{"compound": "C dangling bond (three Si back bonds) near the interface of SiO2 with the polar faces of 4H-SiC", "system": "0.8 Å into the 4H-SiC from interface 2, the C face, (000-1), of 4H-SiC against SiO2, total charge 0, reaction: C• + H2S → C-SH + H", "method": "r2SCAN+rVV10", "remark": "one path at one site in one model; the bonds that change differ from those named; not checked against measurements", "forward barrier [eV]": 2.27}
{"compound": "V_O defect in the interface region of a-Hf0.5Zr0.5O2 on a-SiO2", "system": "0.3 Å into the amorphous Hf0.5Zr0.5O2 from interface 1, total charge 0, reaction: the O vacancy + H2 → 2 H on its cations", "method": "HISS", "remark": "one path at one site in one model; the H2 is bound to the site; the reactants have a lower arrangement; not checked against measurements", "forward barrier [eV]": 0.18, "reaction energy (final less initial state) [eV]": -1.30}
{"compound": "dangling bond on a Ga atom back-bonded to two As and one O, near the interface between Al2O3 and In0.5Ga0.5As(001) terminated by cations", "system": "0.5 Å into the In0.5Ga0.5As from interface 2, the lower cation-terminated (001) face of In0.5Ga0.5As against Al2O3, total charge 0, reaction: among the atoms of Ga-H + H′2, a step that breaks In-H and H-H and forms Ga-H, In-O and H-H", "method": "r2SCAN+rVV10", "remark": "one path at one site in one model; a more direct path may be much lower; the reactants have a lower arrangement; not checked against measurements", "forward barrier [eV]": 0.24}
{"compound": "Si DB backed by three O atoms near the Si(001)/SiO2 interface", "system": "3.1 Å into the amorphous SiO2 from interface 1, total charge 0, reaction: Si-F + H2O → Si-OH + HF", "method": "r2SCAN+rVV10", "remark": "one path at one site in one model; not checked against measurements", "forward barrier [eV]": 1.45, "reverse barrier [eV]": 1.03, "reaction energy (final less initial state) [eV]": 0.42}
{"compound": "V_N near the SiO2/GaN interface on the polar faces of GaN", "system": "0.7 Å into the GaN from interface 2, the N face, (000-1), of GaN against SiO2, total charge +2, reaction: H in the N vacancy → the vacancy + H on a nearby anion", "method": "r2SCAN", "remark": "one path at one site in one model; may include a change elsewhere in the stack; not checked against measurements", "forward barrier [eV]": 1.54, "reverse barrier [eV]": 1.87, "reaction energy (final less initial state) [eV]": -0.33}
{"compound": "near-interface O vacancy in a-SiO2/β-Ga2O3(-201)", "system": "5.1 Å into the amorphous SiO2 from interface 1, total charge 0, reaction: Si-Si + a free H atom → Si• + H-Si, or a bridge of H", "method": "RPBE", "remark": "one path at one site in one model; the start is hardly a minimum; not checked against measurements", "forward barrier [eV]": 0.00, "reaction energy (final less initial state) [eV]": -1.19}
{"compound": "As dangling bond (back-bonded to two Ga) near the Al2O3/As-terminated GaAs(001) interface", "system": "0.7 Å into the GaAs from interface 1, the upper As-terminated (001) face of GaAs against Al2O3, total charge 0, reaction: among the atoms of As• + NH3, a step that breaks As-As, Al-N and N-H and forms As-N, As-H and Al-N", "method": "HSE06", "remark": "one path at one site in one model; a more direct path may be much lower; the dangling bond's spin starts on another atom; more than one step, with one saddle converged; not checked against measurements", "forward barrier [eV]": 2.68, "reverse barrier [eV]": 1.92}
{"compound": "regular Hf-O bond near the interface of amorphous HfO2 on monolayer MoS2", "system": "1.6 Å into the amorphous HfO2 from interface 1, total charge 0, reaction: Hf-O + H2 → Hf-H + H-O", "method": "HISS", "remark": "one path at one site in one model; not checked against measurements", "forward barrier [eV]": 0.59, "reverse barrier [eV]": 0.33, "reaction energy (final less initial state) [eV]": 0.26}
{"compound": "dangling bond on Si back-bonded to one Ge, one O and one Si near the interface between SiO2 and Si0.5Ge0.5(001) strained to the Si lattice", "system": "0.7 Å into the Si0.5Ge0.5 from interface 2, total charge 0, reaction: Si• + HF → Si-F + H", "method": "RPBE", "remark": "one path at one site in one model; the released atom ends up bonded, not free; an end point may not be fully relaxed; the climb out of an intermediate well exceeds this barrier; more than one step, with one saddle converged; the path dips below its start; not checked against measurements", "forward barrier [eV]": 0.11}
{"compound": "near-interface N dangling bond back-bonded to two Si and one Al for Si3N4 on polar Al0.25Ga0.75N faces", "system": "1.2 Å into the amorphous Si3N4 from interface 1, the metal face, (0001), of Al0.25Ga0.75N against Si3N4, total charge 0, reaction: N-H → bare N + H on a nearby anion", "method": "HISS", "remark": "one path at one site in one model; not checked against measurements", "forward barrier [eV]": 1.03, "reverse barrier [eV]": 1.02, "reaction energy (final less initial state) [eV]": 0.01}
{"compound": "an N dangling bond (backed by two Si) near the interface of Si4O5N2 on Si(001)", "system": "3.7 Å into the amorphous Si4O5N2 from interface 2, total charge +1, reaction: N-H → bare N + H on a nearby anion", "method": "HSE06", "remark": "one path at one site in one model; a carrier stays in the bands, so the reacting atoms have another charge; not checked against measurements", "forward barrier [eV]": 2.96}
{"compound": "unbroken Si-O bond near the HfO2/SiO2/Si0.75Ge0.25(001) interface (Si0.75Ge0.25 strained to Si)", "system": "1.7 Å into the amorphous SiO2 from interface 1, the upper (001) face of Si0.75Ge0.25 against SiO2, total charge 0, reaction: among the atoms of Si-O + H2O, a step that breaks Hf-O and O-H and forms O-H and Si-O", "method": "RPBE", "remark": "one path at one site in one model; a more direct path may be much lower; an end point may not be fully relaxed; not checked against measurements", "forward barrier [eV]": 2.79, "reverse barrier [eV]": 0.46}
{"compound": "Ga DB backed by three N atoms near the interface of SiO2 with the polar faces of Al0.25Ga0.75N", "system": "0.6 Å into the Al0.25Ga0.75N from interface 1, the metal face, (0001), of Al0.25Ga0.75N against SiO2, total charge 0, reaction: among the atoms of Ga-H + HF, a step that breaks Ga-H and F-H and forms Al-F and H-H", "method": "RPBE", "remark": "one path at one site in one model; a more direct path may be much lower; an end point may not be fully relaxed; the path dips below its start; not checked against measurements", "forward barrier [eV]": 0.10}
{"compound": "Si DB with Si_2O backbonding near the HfSiO4/Si(001) interface", "system": "0.7 Å into the Si from interface 1, the upper (001) face of Si against HfSiO4, total charge 0, reaction: Si-H → bare Si + H in a nearby bond", "method": "HISS", "remark": "one path at one site in one model; the same calculation in HSE06 missed its lab check", "forward barrier [eV]": 3.15, "reverse barrier [eV]": 0.93, "reaction energy (final less initial state) [eV]": 2.22}
{"compound": "unsaturated bond on a Si atom bonded to three other Si atoms, close to the interface of Al2O3 on Si(001)", "system": "0.5 Å into the Si from interface 2, the lower (001) face of Si against Al2O3, total charge 0, reaction: Si-H + H′2 → Si-H′ + HH′", "method": "HISS", "remark": "one path at one site in one model; the same calculation in HSE06 missed its lab check", "forward barrier [eV]": 2.79, "reverse barrier [eV]": 2.70, "reaction energy (final less initial state) [eV]": 0.09}